Computed values

Compound; Symmetry; Case; Theory; Single-crystal elastic constant C33 [GPa]; Single-crystal elastic constant C44 [GPa]; νH; Isotropic aggregate VP [km s⁻¹]; Transverse wave speed cT in a polycrystalline solid [km s⁻¹]; Debye temperature from elastic wave velocities [K]
In3Ag2Co2Sb3; P3m1; on the lattice of In3Cu2Co2Sb3; PBEsol; 190.0; 53.24; 0.377; 4.409; 1.961; 247.2
trigonal zirconium niobium indium carbide Zr₃NbIn₂C₂; P3m1; -; r2SCAN; 235.0; 89.73; 0.233; 5.833; 3.444; 435.9